Computed values

Crystal, Symmetry, Method, Result
YAu3Al7, R-3c, DFT-r2SCAN, mean Y Bader volume 15.7 Å³; mean Au Bader volume 36.3 Å³; mean Al Bader volume 10.2 Å³
NdSm2Tb5, Pbam, DFT-r2SCAN, mean Nd Bader volume 33.5 Å³; mean Sm Bader volume 32.6 Å³; mean Tb Bader volume 32.8 Å³